First-principles data

Task: estimate the rev-vdW-DF2//r2SCAN+rVV10 result for 1-hexyne adsorbed on amorphous SiO2 surface bearing 4.1 OH groups per nm² (in-plane cell area 1.45 nm²) (remark: not checked against measurements; one patch of a glass that a learned potential made; the slab has a lower form).
Answer: molecular adsorption energy (negative if bound) -0.89 eV